When an aluminum dopant on a cadmium site in ordered Mg0.5Cd0.5I2 (#166) (on 1 of 4 sublattice sites) is calculated with PBEsol+D3 (remark: doubtful: the moment doesn't fit the electron count, so bands are partly filled on this k-mesh), the net magnetic moment of the simulation cell (spin only) is 0.778 Bohr magnetons and the largest atomic spin magnetic moment is 0.295 Bohr magnetons.

We ran r2SCAN+rVV10 on an yttrium dopant on a tungsten site (site 2 of 2) in monoclinic WO3 (#14) (on 1 of 8 sublattice sites) and found that its net magnetic moment of the simulation cell (spin only) is 3 Bohr magnetons and its largest atomic spin magnetic moment is 0.700 Bohr magnetons.

We ran vdW-DF-C09 on a neutral missing niobium atom in NbOBr3 (#113) (calculated in a cell of 40 atoms) and found that its net magnetic moment of the simulation cell (spin only) is 1 Bohr magnetons and its largest atomic spin magnetic moment is 0.452 Bohr magnetons.

When Ti substituting for Y (site 2 of 2) in CaY2ZrO6 (R3) (1 in 8) is calculated with DFT (PBEsol), the net magnetic moment of the simulation cell (spin only) is 1 Bohr magnetons and the largest atomic spin magnetic moment is 0.623 Bohr magnetons.

When a neutral missing antimony atom (site 5 of 5) in InGa5AsSb5 (#156) (calculated in a cell of 36 atoms) is calculated with HSE06 hybrid DFT (remark: doubtful), the net magnetic moment of the simulation cell (spin only) is 0.500 Bohr magnetons and the largest atomic spin magnetic moment is 0.060 Bohr magnetons.

We ran r2SCAN+rVV10 on a neutral S-on-Mn antisite in Mn2SCl2 (C2/m) (30-atom cell) and found that its net magnetic moment of the simulation cell (spin only) is 5 Bohr magnetons and its largest atomic spin magnetic moment is 4.435 Bohr magnetons.

We ran r2SCAN meta-GGA on a neutral Al vacancy (site 1 of 4) in ScInAl2N4 (P3m1) (48-atom cell) and found that its net magnetic moment of the simulation cell (spin only) is 3 Bohr magnetons and its largest atomic spin magnetic moment is 0.688 Bohr magnetons.

We ran DFT (PBEsol) on a neutral selenium antisite on the gallium site in Ga2Se3 (#109) (calculated in a cell of 40 atoms) and found that its net magnetic moment of the simulation cell (spin only) is 1 Bohr magnetons and its largest atomic spin magnetic moment is 0.297 Bohr magnetons.

We ran DFT (PBEsol) on a platinum dopant on a silver site (site 4 of 4) in Ag4HgGe2S7 (#9) (on 1 of 8 sublattice sites) (remark: doubtful) and found that its net magnetic moment of the simulation cell (spin only) is 0.332 Bohr magnetons and its largest atomic spin magnetic moment is 0.114 Bohr magnetons.

When a zinc dopant on a silicon site in low cristobalite (SiO2) (on 1 of 8 sublattice sites) is calculated with PBEsol+D3(BJ), the net magnetic moment of the simulation cell (spin only) is 2 Bohr magnetons and the largest atomic spin magnetic moment is 0.309 Bohr magnetons.

When a silver dopant on a magnesium site in MgO2 (#205) (on 1 of 16 sublattice sites) is calculated with DFT-LDA, the net magnetic moment of the simulation cell (spin only) is 1 Bohr magnetons and the largest atomic spin magnetic moment is 0.352 Bohr magnetons.

When a chlorine dopant on a sulfur site (site 1 of 3) in BaCaGeS4 (#11) (on 1 of 16 sublattice sites) is calculated with TASK, the net magnetic moment of the simulation cell (spin only) is 1 Bohr magnetons and the largest atomic spin magnetic moment is 0.338 Bohr magnetons.

We ran r2SCAN meta-GGA on substitutional arsenic in Ni (#225) (on 1 of 27 sublattice sites) (remark: doubtful) and found that its net magnetic moment of the simulation cell (spin only) is 17.6 Bohr magnetons.

When Ni substituting for Ge in beta-Ge3N4 (P63/m) (16.7% Ni) is calculated with r2SCAN+rVV10 (remark: doubtful: the moment doesn't fit the electron count, so bands are partly filled on this k-mesh), the net magnetic moment of the simulation cell (spin only) is 2.752 Bohr magnetons and the largest atomic spin magnetic moment is 1.451 Bohr magnetons.

We ran HSE06 hybrid DFT on a platinum dopant on a manganese site in AgCu2MnSe4 (#121) (on 1 of 4 sublattice sites) and found that its net magnetic moment of the simulation cell (spin only) is 7.104 Bohr magnetons and its largest atomic spin magnetic moment is 4.182 Bohr magnetons.

When a neutral missing calcium atom (site 5 of 5) in Ca5MnP4 (#8) (calculated in a cell of 30 atoms) is calculated with r2SCAN meta-GGA (remark: not the ground state), the net magnetic moment of the simulation cell (spin only) is 13 Bohr magnetons and the largest atomic spin magnetic moment is 4.174 Bohr magnetons.

We ran DFT (PBEsol) on a selenium dopant on a chlorine site in GdWO4Cl (#12) (on 1 of 4 sublattice sites) and found that its net magnetic moment of the simulation cell (spin only) is 29 Bohr magnetons and its largest atomic spin magnetic moment is 6.875 Bohr magnetons.

When a neutral missing arsenic atom in NpAsSe (#129) (calculated in a cell of 24 atoms) is calculated with r2SCAN meta-GGA (remark: doubtful), the net magnetic moment of the simulation cell (spin only) is 30.08 Bohr magnetons.

We ran rVV10 on an arsenic dopant on a tellurium site (site 6 of 7) in Mo3VSeTe7 (#156) (on 1 of 21 sublattice sites) (remark: doubtful: the moment doesn't fit the electron count, so bands are partly filled on this k-mesh) and found that its net magnetic moment of the simulation cell (spin only) is 2.867 Bohr magnetons and its largest atomic spin magnetic moment is 0.874 Bohr magnetons.

When a neutral missing gallium atom in ordered Ga0.4Al0.6N (#119) (calculated in a cell of 50 atoms) is calculated with r2SCAN meta-GGA, the net magnetic moment of the simulation cell (spin only) is 3 Bohr magnetons and the largest atomic spin magnetic moment is 0.579 Bohr magnetons.

We ran DFT (PBEsol) on a neutral F vacancy (next to 2 Bi, 8 F, 1 Hg and 1 Na) in NaHgBiF6 (P3) (27-atom cell) and found that its net magnetic moment of the simulation cell (spin only) is 1 Bohr magnetons and its largest atomic spin magnetic moment is 0.307 Bohr magnetons.

We ran EV93 on a manganese dopant on a copper site in SrYCuSe3 (#63) (on 1 of 6 sublattice sites) and found that its net magnetic moment of the simulation cell (spin only) is 4.015 Bohr magnetons and its largest atomic spin magnetic moment is 3.609 Bohr magnetons.

When Sc substituting for Zr in ZrMo2O8 (C2/m) (1 in 4) is calculated with r2SCAN+rVV10, the net magnetic moment of the simulation cell (spin only) is 1 Bohr magnetons and the largest atomic spin magnetic moment is 0.090 Bohr magnetons.

When a carbon dopant on a phosphorus site in ordered Ga1.5Al1.5N2P (#115) (on 1 of 8 sublattice sites) is calculated with r2SCAN meta-GGA (remark: doubtful), the net magnetic moment of the simulation cell (spin only) is 0.329 Bohr magnetons and the largest atomic spin magnetic moment is 0.065 Bohr magnetons.